First-principles data

Ba2SrCaP2O [Immm, #71]
functional: PBEsol
polycrystalline shear modulus in the Voigt-Reuss-Hill approximation: 32.32 GPa
Young's modulus (Voigt–Reuss–Hill average): 80.49 GPa
highest Gamma-point phonon wavenumber of the calculated cell: 385.9 1/cm
mixing enthalpy with respect to I4/mmm Ba2Sr2P2O and I4/mmm Ba2Ca2P2O: 10.98 meV/atom
Hill-averaged Poisson ratio: 0.245
longitudinal acoustic velocity (polycrystalline average): 4.700 km/s

K2CaSn2S4 [C2/m, #12], (100) face, 13.0 Å thick film
functional: r2SCAN+D3(BJ)
E_vac − E_VBM: 4.28 eV

ZrPd2O6 [P-31m, #162], Ir_Pd center, substitution level 1/6
functional: PBEsol
total spin magnetic moment of the cell: 1 Bohr magnetons
largest on-site spin moment: 0.444 Bohr magnetons

Y6RuGa2 [P-62m, #189]
functional: SevenNet-l3i5 (machine-learned potential)
bulk modulus: 64 GPa